DFT results

In experiments on BiFeO3 (R3c), the ordered moment is 3.8 μB (for Fe, approximate). LAK gives rhombohedral bismuth ferrite (R3m, no. 160) a density of states within about 0.2 eV of the Fermi level of 0.163 states/eV per atom, a spin polarisation near the Fermi level of -13.32 % and a largest spin moment on one atom of 4.192 μB.
MACE-MPA-0 (machine-learned potential) predicts that trigonal GaY2N3 (P3m1, no. 156) has a bulk modulus of 96 GPa.